Computed values

| Formula | Case | Method | Remark | Electronic energy of reaction [eV] | Gibbs free energy of reaction at 200 °C and 1 bar partial pressure of each gas [eV] | Gibbs free energy of reaction at 300 °C and 1 bar partial pressure of each gas [eV] | Gibbs free energy of reaction at 400 °C and 1 bar partial pressure of each gas [eV] |
|---|---|---|---|---|---|---|---|
| reaction Rh(CH2CHCHCH2)Cp(g) + 1/2 CH3CH(CH3)OH(g) → Rh(s) + CpH(g) + 1/2 CH3C(CH2)OH(g) + CH2CHCHCH2(g) | - | RPBE//rev-vdW-DF2 | this method missed its lab check, putting depositions too far uphill | 0.36 | -0.60 | -0.79 | -0.97 |
| reaction Co(CO)3(NO)(g) + 5/2 H2(g) → Co(s) + 3 CO(g) + NH3(g) + H2O(g) | - | r²SCAN+rVV10//rev-vdW-DF2 | this method missed its lab check, putting depositions too far uphill | -0.84 | -1.72 | -1.96 | -2.20 |
| reaction Al(CH3CH(CH2)CH3)3(g) + Rh(acac)(CO)2(g) → RhAl(s) + CH3CCC(CH3)O(g) + 3 CH3C(CH2)CH3(g) + 2 CO(g) + H2(g) + H2O(g) | acac: acetylacetonate | optB88-vdW//rev-vdW-DF2 | this method missed its lab check, putting depositions too far uphill | 3.33 | -1.67 | -2.60 | -3.52 |
| reaction consuming 2 Ni(CO)<sub>4</sub>(g) and 3 SiH<sub>2</sub>I<sub>2</sub>(g) and releasing 2 SiHI<sub>3</sub>(g), 8 CO(g) and 2 H<sub>2</sub>(g) per Ni<sub>2</sub>Si(s) formed | - | RPBE//rev-vdW-DF2 | this method missed its lab check, putting depositions too far uphill | 3.82 | -0.91 | -1.80 | -2.69 |
| reaction 3 Ni(CH2CHCH2)Cp(g) + 1/2 [AlCl3]2(g) + 9/10 H2(g) → Ni3Al(s) + 24/5 CpH(g) + 3 HCl(g) | - | rev-vdW-DF2 | this method missed its lab check, putting depositions too far uphill | 1.26 | -1.20 | -1.67 | -2.12 |
| reaction MoO2(acac)2(g) + 12/7 Al(CH3)3(g) → Mo(s) + 12/7 Al(acac)(CH3)2(g) + 2/7 Hacac(g) + 3/7 CHCCCH(g) + 2 H2O(g) | Hacac: acetylacetone (enol), acac: acetylacetonate | RPBE//rev-vdW-DF2 | this method missed its lab check, putting depositions too far uphill | -0.33 | -1.34 | -1.55 | -1.76 |
| the reaction 3 Rh(CH2CHCH2)3(g) + 4/3 Si3H8(g) → Rh3Si4(s) + 9 CH3CHCH2(g) + 5/6 H2(g) | - | RPBE//rev-vdW-DF2 | this method missed its lab check, putting depositions too far uphill | -12.25 | -16.09 | -16.97 | -17.83 |
| the reaction Ru(dmbd)(CO)3(g) + 6 NH3(g) → Ru(s) + 6 HCN(g) + 3 CO(g) + 11 H2(g) | dmbd: 2,3-dimethylbutadiene | r²SCAN+rVV10//rev-vdW-DF2 | this method missed its lab check, putting depositions too far uphill | 18.08 | 7.07 | 5.34 | 3.58 |
| reaction Ti(CH3)2Cp2(g) + 7/2 [AlCl3]2(g) + 17/2 H2(g) → Al3Ti(s) + 2 AlCp(g) + 2 Al(CH3)Cl2(g) + 17 HCl(g) | - | RPBE//rev-vdW-DF2 | this method missed its lab check, putting depositions too far uphill | 20.15 | 13.81 | 12.54 | 11.29 |
| reaction NiCp(NO)(g) + 2 SiH3Cl(g) → NiSi2(s) + 5/2 C2H2(g) + 2 H2(g) + NO(g) + 2 HCl(g) | - | optB88-vdW//rev-vdW-DF2 | this method missed its lab check, putting depositions too far uphill | 6.50 | 3.18 | 2.56 | 1.93 |
| the reaction Ir(acac)(CO)2(g) → Ir(s) + C2H4(g) + 1/2 C2H2(g) + 4 CO(g) + H2(g) | acac: acetylacetonate | rev-vdW-DF2 | this method missed its lab check, putting depositions too far uphill | 5.88 | 1.38 | 0.57 | -0.24 |
| reaction Ru(acac)2(CO)2(g) + 6 Al(CH3CH(CH2)CH3)3(g) → RuAl6(s) + 2 CH3CCC(CH3)O(g) + 7 CH3CH(CH3)CH3(g) + 11 CH3C(CH2)CH3(g) + 2 CO(g) + H2(g) + 2 H2O(g) | acac: acetylacetonate | rev-vdW-DF2 | this method missed its lab check, putting depositions too far uphill | 6.46 | -8.14 | -10.95 | -13.72 |
| reaction WO2Cl2(g) + 5 SiH3N(CH3)2(g) → WSi2(s) + 5 CH3NCH2(g) + SiCl2(g) + 2 SiO(g) + 10 H2(g) | - | optB88-vdW//rev-vdW-DF2 | this method missed its lab check, putting depositions too far uphill | 9.78 | 1.28 | -0.23 | -1.74 |
| the reaction Co(Me-amd)2(g) + 4 SiH2I2(g) → CoSi2(s) + 2 CH3NC(CH3)NCH2(g) + 2 SiI4(g) + 5 H2(g) | Me-amd: N,N'-dimethylacetamidinate | RPBE//rev-vdW-DF2 | this method missed its lab check, putting depositions too far uphill | 0.33 | -1.92 | -2.30 | -2.69 |
| reaction 3 IrCp(CO)2(g) + 10 SiH3Cl(g) → Ir3Si5(s) + 3 CpH(g) + 5 SiCl2(g) + 6 CO(g) + 27/2 H2(g) | - | rev-vdW-DF2 | this method missed its lab check, putting depositions too far uphill | 4.27 | -5.11 | -6.88 | -8.66 |
| reaction Ru(chd)(CO)3(g) + SiHCl3(g) → RuSi(s) + C6H6(g) + 3 CO(g) + 3 HCl(g) | chd: 1,3-cyclohexadiene | RPBE//rev-vdW-DF2 | this method missed its lab check, putting depositions too far uphill | 3.09 | -0.62 | -1.31 | -1.99 |